| formula | symmetry | functional | remark | result |
|---|---|---|---|---|
| PtSe2 | R-3m | HSE06 + spin-orbit coupling | - | undoped carriers of each sign (600 K) 1.1e+17 per cm³; undoped carriers of each sign (900 K) 2.2e+18 per cm³ |
| MgGa2SnN4 | I-42m | r²SCAN + spin-orbit coupling | - | undoped carriers of each sign (900 K) 2.1e+15 per cm³ |
| LuIrSi | Pnma | HSE06 + spin-orbit coupling | - | undoped carriers of each sign (300 K) 8.4e+20 per cm³; undoped carriers of each sign (600 K) 9e+20 per cm³; undoped carriers of each sign (900 K) 1e+21 per cm³ |
| Na2PdC2 | P-3m1 | HSE06 + spin-orbit coupling | - | undoped carriers of each sign (900 K) 1.8e+16 per cm³ |
| monoclinic InSe | C2/m | HSE06 + spin-orbit coupling | - | undoped carriers of each sign (900 K) 3.2e+15 per cm³ |
| ottemannite Sn2S3 | Pnma | HSE06 + spin-orbit coupling | - | undoped carriers of each sign (600 K) 1.2e+15 per cm³; undoped carriers of each sign (900 K) 1.2e+17 per cm³ |
| TeSe5 | C2 | r²SCAN + spin-orbit coupling | The undoped crystal's own electrons and holes change the coefficient by 10 μV/K or more up to 10¹⁸ per cm³ at 900 K, and the second set's often at heavier doping and lower temperature too. Those values hang on the gap, and on giving electrons and holes the same relaxation time. r2SCAN usually makes a gap too narrow. HSE06 gives these bands a gap of 1.28 eV | undoped carriers of each sign (600 K) 1.4e+16 per cm³; undoped carriers of each sign (900 K) 5.3e+17 per cm³ |
| Ca3BN3 | P4/mmm | HSE06 + spin-orbit coupling | - | undoped carriers of each sign (900 K) 2.4e+16 per cm³ |
| ZnIn2SeS3 | P2/m | r²SCAN + spin-orbit coupling | - | undoped carriers of each sign (900 K) 2.1e+15 per cm³ |
| RhPSe | P2_13 | HSE06 + spin-orbit coupling | - | undoped carriers of each sign (900 K) 7.2e+15 per cm³ |
| ScWN3 | R3c | r²SCAN + spin-orbit coupling | - | undoped carriers of each sign (900 K) 2e+16 per cm³ |
| PrTeCl | P4/nmm | r²SCAN + spin-orbit coupling | The undoped crystal's own electrons and holes change the coefficient by 10 μV/K or more up to 10¹⁸ per cm³ at 600 K and up to 10¹⁹ at 900 K, and the second set's often at heavier doping and lower temperature too. Those values hang on the gap, and on giving electrons and holes the same relaxation time. r2SCAN usually makes a gap too narrow. In the DFT code and without spin-orbit coupling, HSE06 gives these bands a gap of 1.01 eV | undoped carriers of each sign (300 K) 1.3e+15 per cm³; undoped carriers of each sign (600 K) 3.2e+17 per cm³; undoped carriers of each sign (900 K) 2.8e+18 per cm³ |